SrAg5Se4 (Immm), neutral Ag monovacancy (4-fold site), 30-atom cell, from the pure elements / DFT (PBEsol) / defect formation energy: 0.53 eV